Calculated properties

According to r2SCAN, PtGeS (P213) has a compression modulus of 147 GPa.

According to r2SCAN, Zr3Mn (Cmcm) has a net magnetization of 0.0 μB per atom.

According to r2SCAN, RbNa2LiH4 (Cmcm) has a formation energy of -0.3 eV/atom.

According to r2SCAN, Lu8Te (P-62m) has a nearest-neighbour bond length d(Lu–Te) of 3.09 angstrom and a closest Lu–Lu contact distance of 3.26 angstrom.

According to r2SCAN, Ba11InAs9 (Iba2) has a r2SCAN-calculated gap in the absence of spin-orbit effects of 1.20 eV.

At the HSE06 level, Li4Ho3YS8 (R-3m) (remark: 4f levels left out) shows a computed bandgap energy of 2.9 eV.

At the r2SCAN+rVV10 level, C20H8O6 (I41md) shows a nearest-neighbour bond length d(C–H) of 1.08 angstrom, a nearest-neighbour bond length d(C–O) of 1.22 angstrom and a closest C–C contact distance of 1.34 angstrom.

According to r2SCAN+U, BiCoSnO5 (C2/c) has a formation energy of -1.4 eV/atom.

According to r2SCAN, FePtAl2 (P4/mmm) has an absorptive part of the interband relative permittivity at 3 eV of 13 and an absorptive part of the interband relative permittivity at 5 eV of 7.3.

According to r2SCAN shifted to the HSE06 gap, Sr3CaPu2N6 (C2/m) has a n(589 nm) at 5° from c of 2.71, a b-axis refractive index at 589 nm of 2.75 and a refractive index at 589 nm nearly normal to the bc plane of 2.99.

According to r2SCAN+U, MnTa2O6 (Pbcn) has a nearest-neighbour bond length d(Ta–O) of 1.94 angstrom and a nearest-neighbour bond length d(Mn–O) of 2.06 angstrom.

According to r2SCAN+rVV10, MgHg2Br6 (C2/m) has an average Bader charge of Mg of 1.71 e, an average Bader charge of Hg of 0.72 e and an average Bader charge of Br of -0.53 e.